First-principles data

a Si vacancy near the interface of SiO2 on Si(110), 4.7 Å into the Si from interface 1, at a site bonded to 4 Si; HSE (remark: one site in one model; this method missed its lab check); transition level above valence band of Si (0/-1): 0.74 eV; transition level below conduction band of Si (0/-1): 0.38 eV; transition level above valence band of amorphous SiO2 (0/-1): 4.29 eV; transition level below conduction band of amorphous SiO2 (0/-1): 3.19 eV; transition level above valence band of Si (-1/-2): 1.03 eV; transition level below conduction band of Si (-1/-2): 0.10 eV